crystal  system  functional  scissile F–P bond length in the transition structure [angstrom]  TS imaginary frequency (lower bound) [cm-1]
ML MoS2 with 1/16 of its upper-layer S sites vacant  etch step PF3(g) → F (on 2 Mo) + PF2 (near the surface, with no covalent bond to it) (PF3 breaking its P-F bond), 1.40 nm² cell  r2SCAN+rVV10  2.16  364